{"formula": "one Sn atom on free-standing graphene with a 21.8° tilt boundary of pentagons and heptagons", "xc": "rev-vdW-DF2 on r2SCAN+rVV10 geometries", "remark": "the same calculation in r2SCAN+rVV10 missed its lab check", "binding energy at the global-minimum site with respect to the free atom, positive if bound [eV]": 0.97, "ETS (through-sheet penetration, free atom = 0) [eV]": 6.64, "energy at the most stable site relative to an adatom on the pristine sheet [eV]": -0.50, "ΔETS for passing through the sheet (ref. adatom on pristine sheet) [eV]": 7.11}
{"formula": "B2 ZnAu", "sg": "Pm-3m", "case": "crystal structure from r2SCAN", "xc": "LAK", "remark": "the lattice has imaginary phonons at 295 K in one or more functionals", "Sharvin conductance per unit area through the (001) plane [×10¹⁵ S/m²]": 0.909, "Sharvin conductance per unit area through the (110) plane [×10¹⁵ S/m²]": 0.891, "Sharvin conductance per unit area through the (111) plane [×10¹⁵ S/m²]": 0.928}
{"formula": "a free-standing (110) film of 8 cation layers cut from cubic (fluorite, Fm-3m) CeO2", "case": "with 2 × (O added as a peroxide) on each face per 42 Å² cell", "xc": "LDA on r2SCAN+rVV10 geometries", "remark": "not checked against measurements", "surface energy (mean of both faces, relative to the crystal and free O2 at 0 K) [J m-2]": 1.2, "energy relative to the bulk cubic (fluorite, Fm-3m) phase and free O2 at 0 K [meV per cation]": 403.5, "surface peroxide formation energy E_f per extra O atom (bare slab reference, O2 reservoir, negative if favorable) [eV]": -0.129, "absolute difference in E_vac between the top and bottom surfaces [eV]": 0.00}
{"formula": "interstitial O impurity in the Σ23 (5 -14 3)/(-5 -13 6) asymmetric boundary of bcc Mo, misorientation angle 40.5°", "case": "site 54 of 86, sorted from most to least stable with an ML potential, 0.66 solute atoms nm⁻²", "xc": "r²SCAN", "min. O-Mo interatomic distance, d_min [Å]": 2.07, "q_Bader(O solute) [e]": -1.25, "Voronoi volume of the O solute [Å³]": 10.9}
{"formula": "B1 MgO", "case": "H interstitial", "xc": "r²SCAN", "Bader charge on H for defect charge state q = +1 [e]": 0.50, "Bader charge on H for defect charge state q = -1 [e]": -0.83}
{"formula": "N on O's site in amorphous In-Ga-Zn oxide (In:Ga:Zn = 4:2:3)", "case": "at an O site originally bonded to Ga at 1.85 Å, Zn at 1.87 Å, In at 2.14 Å", "xc": "r²SCAN", "remark": "a learned potential made the glass; not checked against measurements, and a related check on crystals missed; the RPA puts such levels lower in energy; one site in one model", "E_CBM - E(+1/−1) [eV]": 0.57}
{"formula": "wurtzite-structure GaN containing 16.7 at.% calcium and 16.7 at.% hafnium relative to total cations", "case": "σ = 0, single SQS configuration, Ga32Ca8Hf8N48", "xc": "HSE06", "remark": "not checked against measurements", "cell length a [Å]": 3.357, "c [Å]": 5.299}
{"formula": "V grown pseudomorphically on Pt(110)", "xc": "r2SCAN+rVV10", "ε∥ relative to fcc (110) at the same atomic volume (+ tensile, − compressive) [%]": 4.7}
{"formula": "bare W(110)", "case": "tetrakis(ethylmethylamido)hafnium adsorbed on a full inhibitor layer of bis(dimethylamino)dimethylsilane (bound by SiMe2(NMe2)2 → SiC4H12N* + C2H6N*; 1.3 per nm²), 1.48 nm² cell", "xc": "rev-vdW-DF2//r2SCAN+rVV10", "remark": "not checked against measurements", "adsorption energy of the intact molecule, negative when bound [eV]": -0.73}
{"formula": "a-InGaZnO (In:Ga:Zn = 1:2:1)", "case": "O atom (bonded to 3 Ga at 1.88 to 1.90 Å), no defects, quench #4", "xc": "r²SCAN", "remark": "such values missed their lab check; a learned potential made the glass", "nuclear quadrupole coupling constant C_Q of ¹⁷O [MHz]": 4.57, "ηQ": 0.33}
{"formula": "amorphous-phase InGaZnO4", "case": "Zn atom (bonded to 4 O; 3.62 Å from the defect) at interstitial H (charge -1; as H on metal; nearest metals Zn at 1.6 Å, Ga at 1.8 Å, Ga at 2.7 Å, In at 3.1 Å and Ga at 3.3 Å)", "xc": "LAK on r2SCAN geometries", "remark": "such values missed their lab check; a learned potential made the glass; usually not the lowest form at this charge", "⁶⁷Zn quadrupole coupling C_Q (eQV_zz/h) [MHz]": 27.9}
{"formula": "amorphous SiO2 with 4.1 OH per nm²", "case": "N atom (in C11H24HfN3; bonded to H, 2 C and Hf; donating an H bond to O) of reacted HfCp(NMe2)3 (turned into C11H24HfN3 (with H from the slab, on O)), coverage 0.69 per nm²", "xc": "PBEsol ΔSCF on r2SCAN+rVV10 geometries", "remark": "not checked against measurements; one small patch, and a learned potential made the glass; the surface is metastable, as it has a lower form; other products may be lower", "XPS N 1s chemical shift referenced to N bonded to 2 C and one Hf in gaseous tris(dimethylamido)cyclopentadienylhafnium [eV]": 2.16}
{"formula": "Al(CH3)2Cl/GaSb(110) (clean surface)", "case": "not dissociated, surface concentration 0.63E14 cm-2", "xc": "HSE06-D3//r2SCAN+rVV10", "remark": "the same calculation in r2SCAN+rVV10 missed its lab check", "ΔE_ads relative to ½ [Al(CH3)2Cl]2(g) [eV]": -0.92}
{"formula": "wurtzite-structure AlN containing 25 at.% magnesium and 8.33 at.% tungsten relative to total cations", "case": "σ = 0, single SQS configuration, Al32Mg12W4N48", "xc": "r²SCAN", "piezoelectrically stiffened longitudinal sound velocity along the c axis [km s⁻¹]": 8.41}
{"formula": "Si3N4 (amorphous, surface NH2: 4.3 nm⁻², surface NH: 4.3 nm⁻²)", "case": "etch step (*N)3Si(NH2) + H2O(g) → (*N)3Si(OH) + NH3(g) (H2O replacing NH2), initial d(Si-N) = 1.73, 1.73, 1.79, 1.79 Å at the reacting Si, 1.73 Å bond broken, cell area 1.16 nm²", "xc": "r2SCAN+rVV10", "remark": "its edge-sharing tetrahedra may be unusually reactive; one patch of a glass that a learned potential made; one site of one small amorphous model; the surface is metastable, as it has a lower form", "vacuum-aligned highest occupied level of the product slab, free of gaseous products [eV]": -4.66, "E_LUMO − E_vac of the slab (after the step, any gaseous product desorbed) [eV]": -0.86, "post-reaction outward dipole of the simulation cell minus that of the pre-reaction surface (any gas-phase product excluded) [e Å]": -0.08}
{"formula": "the gas-phase dissociation 1-C4H8 → C2H5 + C2H3", "case": "parent molecule: 1-butene", "xc": "PBE0-D3(BJ)//ωB97X-D3(BJ)", "remark": "not checked against measurements", "BDE(0 K) [eV]": 4.13}
{"formula": "amorphous HfO2 with 6.7 OH per nm²", "case": "reaction O-H* + O-Hf(NEtMe)3* → (O)2Hf(NEtMe)2* + HNEtMe (later ligand exchange; following O-H* + Hf(NEtMe)4 → O-Hf(NEtMe)3* + HNEtMe; the grafted Hf is bonded to two O and one OH of the surface), 1.19 nm² cell", "xc": "r2SCAN+rVV10", "remark": "one patch of a glass that a learned potential made", "zero-point correction to the activation barrier, from the start of the path [eV]": -0.06}
{"formula": "the reaction CH2OH* → HCHO* + H* on Si-terminated C54-TiSi2(111)", "xc": "harmonic transition-state theory on r2SCAN+rVV10//rev-vdW-DF2", "remark": "the same calculation in rev-vdW-DF2 missed its lab check on barriers", "log10 of the forward rate coefficient in s⁻¹ at 200 °C": 5.5, "log10 of the forward rate coefficient in s⁻¹ at 300 °C": 6.7, "log10 of the forward rate coefficient in s⁻¹ at 400 °C": 7.5, "log10 of the site-normalized backward rate constant in s⁻¹ at unit coverages, 300 °C": 0.8}
{"formula": "Si_Hf substitutional defect in the TiN(001)/m-HfO2(010)/TiN(001) heterostructure with 3.7 O/nm² in excess", "case": "in m-HfO2, 3.6 Å from the outermost atomic plane of the electrode at interface 1, coordinated by 6 O, 9.4×10¹³ cm⁻²", "xc": "LAK", "remark": "one site in one model; includes a wider rearrangement of the stack; not checked against measurements", "defect formation energy at the Fermi level of the electrode, relative to Si and hcp Hf [eV]": 2.82}
{"formula": "amorphous In-Zn oxide (In:Zn = 1:3)", "case": "O vacancy (charge +1; the missing O was bonded to 1 In and 3 Zn; nearest metals Zn at 1.9 Å, Zn at 1.9 Å, Zn at 2.5 Å, In at 2.6 Å and In at 3.3 Å)", "xc": "LAK on r2SCAN geometries", "remark": "not checked against measurements; a learned potential made the glass; it may ionize in a larger cell; this form is never the stable one in HSE06", "overall ESR hyperfine broadening from In, Ga and H nuclei (standard deviation σ) [mT]": 12.7, "standard deviation σ of the entire In, Ga and H hyperfine pattern in ESR after removing the nucleus with the largest contribution [mT]": 11.1, "spin-density participation ratio normalised to a cell of about 150 atoms": 0.090}
{"formula": "tetragonal MoSi2", "sg": "I4/mmm", "case": "Zr substitutional on Mo", "xc": "RPBE + defect scattering theory", "remark": "not checked against measurements; only the initial slope, as a whole at.% may add far less; may not be converged with the cell's size", "average residual resistivity per at.% over crystal directions, dilute limit [μΩ cm per at.%]": 90.4}
{"formula": "cyclo[C(C(CH3)2)CHCHC(CH2)CHCH] adsorbed on Ru(0001)", "xc": "RPBE//rev-vdW-DF2", "remark": "the same calculation in rev-vdW-DF2 missed its lab check", "energy of adsorption (negative = exothermic) [eV]": -1.54, "ΔEf [CH4(g)/H2(g) reference] [eV]": 10.50}
{"formula": "ABC-type thermal ALD of Rh on Rh(211) (A = [RhCl(CO)2]2, B = O2, C = H2)", "case": "doses: 10 Pa for 2 s then 100 Pa for 10 s then 100 Pa for 10 s, with 5 s purges", "xc": "a mean-field microkinetic model on optB88-vdW//rev-vdW-DF2 (worse than guessing on published processes)", "remark": "this model missed its lab check; every site acts as a step edge in the model; the model has no sink for the precursor's carbon, so any that stays limits growth; no sign that the precursor is stable", "T_max of the ALD window (temperature scan from 50 to 400 °C) [°C]": 200}
{"formula": "gas-phase reaction H2O + Si(OCH3)(OSiH3)3 → CH3OH + Si(OH)(OSiH3)3", "case": "second reactant: a molecular model of a methoxy group; surface modeled: silica", "xc": "ωB97X-D3(BJ)", "d(H–O) of the new bond in the first product [Å]": 0.96, "Mayer bond index for the H-O bond formed in the first product": 0.98, "Si-O bond length in the second product (bond formed by the reaction) [Å]": 1.63, "MBO of the newly formed Si–O bond in product 2": 1.34, "Hirshfeld (stockholder) charge on the reaction-centre Si of the second product [e]": 0.61}